DFT results

At the r2SCAN+rVV10 level, the reaction MoO2(acac)2 → MoO(acac)2* + O* (MoO2(acac)2 = bis(acetylacetonato)dioxomolybdenum) at a full inhibitor layer of (dimethylamino)trimethylsilane (bound by SiMe3(NMe2) → SiC5H14N* + ½ H2; 2.0 per nm²) on clean (110) facet of W (1.48 nm² of surface per supercell) (remark: not checked against measurements; the inhibitors move aside, over an unknown barrier) shows a TS energy relative to separated reactants of -2.07 eV, a surface reaction barrier starting from the adsorbed state of 0.58 eV, a ΔE_TS = E_TS(with inhibitor) − E_TS(without inhibitor), best site on each surface of 4.19 eV and a ΔE_r for forming the adsorbed products from the non-interacting reactants of -3.32 eV. At the r2SCAN+rVV10 level, trichloro(cyclopentadienyl)hafnium adsorbed on a full inhibitor layer of butanethiol (bound by BuSH + OH* → C4H9S* + H2O; 3.3 per nm²), less one molecule per cell, on amorphous HfO₂ film surface with an areal OH density of 6.7/nm² (1.19 nm² of surface per supercell) (remark: not checked against measurements; one patch of a glass that a learned potential made) shows a molecular adsorption energy (negative if bound) of -1.49 eV. According to transition-state theory on optB88-vdW//r2SCAN+rVV10, the reaction [C4H9S]* + CoCp(CO)2 → C5H5* + [C4H9S]Co(CO)2 (CoCp(CO)2 = dicarbonyl(cyclopentadienyl)cobalt) at a full inhibitor layer of butanethiol (bound by BuSH → C4H9S* + ½ H2; 6.1 per nm²) on clean (111) facet of Cu (surface cell area 1.48 nm², p = 10 Pa) (remark: not checked against measurements; an inhibitor lifts off the surface, over an unknown barrier; from a constrained structure, not a true saddle; its electronic state is in doubt; with estimated vibrations) has an Arrhenius activation energy of the reaction from the adsorbed state at 250 °C of 3.56 eV, a log10 of the forward rate constant from the adsorbed state (s⁻¹) at 250 °C of -21.7 and a log10 of the probability of reaction per gas-surface collision at 250 °C of -34.9. According to transition-state theory on r2SCAN+rVV10, the reaction MoCl5 → MoCl4* + Cl* (opening one of the surface's Si-O bonds) on α-cristobalite SiO2(101) with 4.9 Cl per nm² (1.63 nm² cell, gas at 10 Pa) (remark: this method missed its lab check on sticking probabilities; a lower path may exist; with estimated vibrations) has a log10 of the frequency factor for reaction of the adsorbed molecule in s⁻¹ at 250 °C of 11.7 and a log10 of the forward rate constant from the adsorbed state (s⁻¹) at 250 °C of -19.1. According to optB88-vdW//r2SCAN+rVV10, Co(CO)3(NO) adsorbed on a full inhibitor layer of aniline (bound by aniline → C6H6N* + ½ H2; 4.5 per nm²), less one molecule per cell, on pristine (100) surface of TiN (1.78 nm² of surface per supercell) (remark: not checked against measurements; it binds more strongly between the inhibitors) has a molecular adsorption energy (negative if bound) of -0.60 eV. According to HSE06-D3(BJ)//r2SCAN+rVV10, the reaction RuEt(CO)2* + H2 → RuH(CO)2* + C2H6 on amorphous Al2O3 with 7.2 OH per nm², carrying the product of O-H* + RuCpEt(CO)2 → O-RuEt(CO)2* + CpH (1.11 nm² of surface per supercell) (remark: not checked against measurements; a higher saddle may lie on the way; one patch of a glass that a learned potential made; the precursor's own reaction is doubtful; the slab has a lower form) has a surface reaction barrier starting from the adsorbed state of 0.50 eV and a TS energy relative to separated reactants of 0.42 eV. At the transition-state theory on r2SCAN+rVV10 level, the reaction RuO4 → RuO3* + O* at a full inhibitor layer of 1-octanethiol (bound by OctSH → C8H17S* + ½ H2; 5.7 per nm²) on bare Ru(0001) (1.57 nm² cell, gas at 10 Pa) (remark: not checked against measurements; from a constrained structure, not a true saddle; the adsorbed precursor is ionized, so this holds only at about one per cell; the inhibitors move aside, over an unknown barrier; the rate leaves out the wait in a deeper state, so may be far too fast; the top may be a constrained point on the way into the layer; with estimated vibrations) shows an Arrhenius activation energy of the reaction from the adsorbed state at 250 °C of 0.64 eV, a log10 of the frequency factor for reaction of the adsorbed molecule in s⁻¹ at 250 °C of 12.1 and a log10 of the forward rate constant from the adsorbed state (s⁻¹) at 250 °C of 5.9. According to ωB97M-V//r2SCAN+rVV10, the reaction Ru(acac)2(CO)2 → Ru(acac)2(CO)* + CO (Ru(acac)2(CO)2 = bis(acetylacetonato)dicarbonylruthenium) on a-Si₃N₄ slab terminated by NH₂ (4.3 nm⁻²) and NH (4.3 nm⁻²) (2.33 nm² of surface per supercell) (remark: not checked against measurements; its edge-sharing tetrahedra may be unusually reactive; one patch of a glass that a learned potential made; the slab has a lower form) has a ΔE_r for forming the adsorbed products from the non-interacting reactants of -0.83 eV, a ΔE, separated reactants → separated products of -0.57 eV and a desorption energy of the gaseous by-product of 0.26 eV. At the transition-state theory on optB88-vdW//r2SCAN+rVV10 level, the reaction [C6H6N]* + MoO2Cl2 → Cl* + [C6H6N]MoO2Cl at a full inhibitor layer of aniline (bound by aniline → C6H6N* + ½ H2; 3.9 per nm²), less one molecule per cell, on (110)-oriented Mo with a (2×1) superstructure of O in threefold hollows (one O per two surface Mo atoms) (surface cell area 1.82 nm², p = 10 Pa) (remark: not checked against measurements; a lower path may exist; from a constrained structure, not a true saddle; the top may be a constrained point on the way into the layer; with estimated vibrations) shows an Arrhenius activation energy of the reaction from the adsorbed state at 400 °C of 1.53 eV, a log10 of the forward rate constant from the adsorbed state (s⁻¹) at 400 °C of 2.1 and a log10 of the probability of reaction per gas-surface collision at 400 °C of -3.2. At the transition-state theory on optB88-vdW//r2SCAN+rVV10 level, the reaction Cl* + Si3H8 → H* + SiH(SiH3)2Cl on Si(100)-(2×1):Cl with one Cl per dimer atom (surface cell area 1.18 nm², p = 10 Pa) (remark: r2SCAN+rVV10 missed its lab check on sticking probabilities; with estimated vibrations) shows a log10 of the site-normalised net rate (s⁻¹) at 150 °C, parallel reactions not considered of -14.6, a log10 of the site-normalised net rate (s⁻¹) at 250 °C, parallel reactions not considered of -11.9, a log10 of the site-normalised net rate (s⁻¹) at 350 °C, parallel reactions not considered of -10.1 and a log10 of the site-normalised net rate (s⁻¹) at 450 °C, parallel reactions not considered of -8.8. At the rev-vdW-DF2//r2SCAN+rVV10 level, the reaction Ru(EtCp)2 → C14H17Ru* + H* (by C-H scission; Ru(EtCp)2 = bis(ethylcyclopentadienyl)ruthenium) at a full inhibitor layer of bis(dimethylamino)dimethylsilane (bound by SiMe2(NMe2)2 + H* → SiC4H12N* + C2H7N; 1.9 per nm²), less one molecule per cell, on disordered RuO2 layer on Ru(0001), with 3.8 OH per nm² (a model of ruthenium's native oxide) (1.57 nm² cell) (remark: not checked against measurements; an unconfirmed saddle; its electronic state is in doubt; one patch of a glass that a learned potential made) shows a TS energy relative to separated reactants of 0.49 eV, a surface reaction barrier starting from the adsorbed state of 1.33 eV and a ΔE_TS = E_TS(with inhibitor) − E_TS(without inhibitor), best site on each surface of 0.68 eV. According to transition-state theory on rev-vdW-DF2//r2SCAN+rVV10, the reaction MoO2Cl2 → MoO2Cl* + Cl* at a full inhibitor layer of pyridine (bound by pyridine → C5H4N* + ½ H2; 4.2 per nm²), less one molecule per cell, on clean (111) facet of Pt (surface cell area 1.67 nm², p = 10 Pa) (remark: not checked against measurements; the product can fall back, so it assumes a further step that takes 1 s; with estimated vibrations) has a log10 of the site-normalised net rate (s⁻¹) at 250 °C, parallel reactions not considered of -1.7, a log10 of the site-normalised net rate (s⁻¹) at 400 °C, parallel reactions not considered of -4.3 and a log10 of the site-normalised net rate (s⁻¹) at 550 °C, parallel reactions not considered of -5.8. According to transition-state theory on r2SCAN+rVV10, the reaction Ru(EtCp)* + H2 → RuH(EtCp)* + H* (with that H on an atom that held the fragment) on amorphous MoO3 with 4.1 OH per nm² (a model of molybdenum's native oxide), carrying the product of O-H* + Ru(EtCp)(dmpd) → O-Ru(EtCp)* + Hdmpd (surface cell area 1.46 nm², p = 10 Pa) (remark: not checked against measurements; from a constrained structure, not a true saddle; one patch of a glass that a learned potential made; the precursor's own reaction is doubtful; the product can fall back, so it assumes a further step that takes 1 s; with estimated vibrations) has a log10 of the site-normalised net rate (s⁻¹) at 150 °C, parallel reactions not considered of -7.7, a log10 of the site-normalised net rate (s⁻¹) at 250 °C, parallel reactions not considered of -8.2, a log10 of the site-normalised net rate (s⁻¹) at 350 °C, parallel reactions not considered of -8.5 and a log10 of the site-normalised net rate (s⁻¹) at 450 °C, parallel reactions not considered of -8.8.